| Formula | Symmetry | System | Method | Result |
|---|---|---|---|---|
| TiSbSe4 | C2/m | - | r2SCAN+rVV10 | average Ti Bader charge 1.73 e; average Sb Bader charge 1.16 e; average Se Bader charge -0.72 e |
| C$_4$Fe$_2$Na$_6$O$_{16}$S | Fddd | - | r2SCAN+U | bulk modulus 62 GPa |
| BaCoO$_6$W | C2 | - | r2SCAN+U | electron effective mass for density of states calculations 13 m_e; N$_c$ at 300 K 1.2e+21 per cm³; energy distance to the next-lowest conduction band with the same spin orientation 0.02 eV; hole effective mass m$_h$* 5.2 m_e; hole DOS mass m$_{dh}$ 4.2 m_e; effective density of states at the valence band edge at 300 K 2.1e+20 per cm³ |
| CFeHf$_3$ | Cmcm | - | r²SCAN | density of states at the Fermi energy including spin-orbit interaction 0.63 per eV per atom; cohesion energy calculated with SO coupling 6.49 eV/atom |
| Hf2MoCo3 | P63/mmc | - | r²SCAN | smallest cobalt–cobalt separation d$_{min}$ 2.42 angstrom; first-neighbor distance r(Mo–Co) 2.52 angstrom; first-neighbor distance r(Hf–Co) 2.87 angstrom |
| AlAu$_2$Cu$_4$ | Cmmm | - | r²SCAN | spectral width of the hyperbolic regime 0.00 eV; absorptive part ε$_2$ of the interband dielectric function averaged from 800 to 2500 nm 44 |
| CoTaY | P4/nmm | - | r²SCAN | absorptive part ε$_2$ of the interband dielectric function averaged from 800 to 2500 nm 17 |
| AlSb$_2$Sr$_6$ | P-62m | - | r2SCAN+rVV10 | net magnetic moment μ 0.11 μB/atom |
| Ba$_2$CdPuS$_5$ | Cmc2$_1$ | - | r2SCAN+rVV10 | Cd-site V$_{zz}$ 15.6 ×10²¹ V/m²; Cd quadrupolar asymmetry parameter η$_Q$ 0.51 |
| ordered Sr$_{0.5}$Ca$_{0.5}$O | P4/mmm | - | r²SCAN | m$_e$* 0.56 m_e |
| Au$_3$GeSb | C2/m | - | r²SCAN | Au 5d electron count per atom (filled states) 9.7; centroid of the occupied Au 5d PDOS (E$_F$ = 0) -4.65 eV; Ge 4s electron count per atom (filled states) 1.7; centroid of the occupied Ge 4s PDOS (E$_F$ = 0) -8.24 eV; Ge 4p electron count per atom (filled states) 2.7; centroid of the occupied Ge 4p PDOS (E$_F$ = 0) -3.62 eV |
| Sc3Co2RuSn3 | P-62m | - | r²SCAN | first-neighbor distance r(Co–Sn) 2.67 angstrom; first-neighbor distance r(Ru–Sn) 2.72 angstrom; first-neighbor distance r(Sc–Co) 2.86 angstrom |
| Fr2NaCrCl6 | Fm-3m | - | r2SCAN+SOC | μ$_{orb}$ of Cr (spins ∥ c) -0.018 μ_B; orbital moment of Cr for a-axis magnetisation -0.018 μ_B |
| C18H20N4NiO6 | P-1 | - | r2SCAN+rVV10 | saturation magnetisation μ_0M_s 0.054 T |
| Ba3Nb2S9 | P21/c | - | r2SCAN+rVV10 | smallest sulfur–sulfur separation d$_{min}$ 2.12 angstrom; first-neighbor distance r(Nb–S) 2.25 angstrom; first-neighbor distance r(Ba–S) 3.16 angstrom |
| PdPt$_2$Rb$_2$S$_4$ | Fmmm | - | r2SCAN+rVV10 shifted to the HSE06 gap | computed absorption onset relative to the band gap 0.01 eV; direct absorption edge (α = 10 μm⁻¹) 2.87 eV; direct absorption coefficient at 589 nm 3.8 per μm; maximum theoretical PV efficiency for a 0.5-micrometer-thick absorber (direct absorption only) 25.8 % |
| Cs2Tl3InBr6 | C2/m | - | HSE | computed band-gap energy 3.13 eV |
| C$_{22}$H$_{28}$MnN$_4$O$_6$ | P-1 | - | r2SCAN+rVV10 | mean Bader atomic volume of nitrogen 13.1 Å3; mean Bader atomic volume of hydrogen 5.6 Å3; mean Bader atomic volume of manganese 10.2 Å3; mean Bader atomic volume of carbon 9.1 Å3; mean Bader atomic volume of oxygen 16.7 Å3 |
| ordered BaMg$_{0.5}$Zn$_{1.5}$Pt$_2$ | P-4m2 | - | r²SCAN | real part of the dielectric function at 633 nm -5.1; absorptive part ε$_2$ of the complex permittivity for 633 nm light 15 |
| O$_5$Pu$_2$S$_2$Ti$_2$ | I4/mmm | - | r²SCAN | reflectivity for light of wavelength 450 nm 20 %; reflectivity for light of wavelength 550 nm 19 %; reflectivity for light of wavelength 633 nm 18 %; reflectivity for light of wavelength 650 nm 18 % |
| N$_3$Ti$_2$V$_4$Zn$_3$ | C2/c | - | r²SCAN | average Ti Bader charge 1.45 e; average V Bader charge 1.13 e; average Zn Bader charge -0.69 e; average N Bader charge -1.78 e |
| GdGeOs$_2$Si | I4mm | osmium-189 Mössbauer spectra | r²SCAN | isomer shift δ at the Os site referred to the iridium-189 source 0.43 mm/s |
| Hg2SeBrCl | C2/m | - | r2SCAN+rVV10 | Cl-site V$_{zz}$ 17.3 ×10²¹ V/m²; Cl quadrupolar asymmetry parameter η$_Q$ 0.05; magnitude of the Cl quadrupole coupling constant 34.2 MHz; max. NQR freq. (Cl) 17.1 MHz |
| Cs$_2$NpS$_6$Sr$_2$ | C2/m | - | r2SCAN+rVV10 shifted to the HSE06 gap | principal refractive index at 589 nm (axis inclined 13° to c) 2.59; n (λ = 589 nm, E at 40° to a) 2.94; index of refraction at 589 nm along a principal axis tilted 41° from b 3.21 |
| Au$_2$Cu$_8$Ga | P-1 | - | r²SCAN | Ga-site V$_{zz}$ -2.14 ×10²¹ V/m²; Ga quadrupolar asymmetry parameter η$_Q$ 0.10; magnitude of the Ga quadrupole coupling constant 8.85 MHz; max. NQR freq. (Ga) 4.43 MHz |
| GeIrSn$_3$ | C2/m | - | r²SCAN | Ge-site V$_{zz}$ 15.5 ×10²¹ V/m²; Ge quadrupolar asymmetry parameter η$_Q$ 0.79; magnitude of the Ge quadrupole coupling constant 73.5 MHz; max. NQR freq. (Ge) 11.6 MHz |
| O$_9$Ta$_3$Y | P1 | - | r²SCAN | m$_e$* 0.78 m_e |
| CaCuMg$_{14}$O$_{16}$ | P4/mmm | - | r²SCAN | second-order elastic constant C$_{11}$ 297 GPa; second-order elastic constant C$_{12}$ 94.1 GPa; second-order elastic constant C$_{13}$ 98.0 GPa; second-order elastic constant C$_{33}$ 280 GPa; second-order elastic constant C$_{44}$ 138 GPa; second-order elastic constant C$_{66}$ 140 GPa |
| O$_6$PuRuSr$_2$ | P2$_1$/c | - | r2SCAN+U | size of the spin moment per plutonium atom with spin-orbit interaction included 3.31 μ_B; size of the spin moment per ruthenium atom with spin-orbit interaction included 1.11 μ_B; net spin moment μ$_S$ from a spin-orbit calculation 1.86 μB per formula unit |
| Al$_4$Ga$_2$Sc$_3$ | C2/m | - | r²SCAN | first-neighbor distance r(Ga–Al) 2.53 angstrom; first-neighbor distance r(Sc–Al) 2.96 angstrom; first-neighbor distance r(Sc–Ga) 2.97 angstrom |
| SrZn$_4$ | I4/mmm | - | r²SCAN | reflectivity for light of wavelength 450 nm 70 %; reflectivity for light of wavelength 550 nm 71 %; reflectivity for light of wavelength 633 nm 71 %; reflectivity for light of wavelength 650 nm 74 % |
| CeNiV2O8 | P-3m1 | - | HSE | computed band-gap energy 3.08 eV |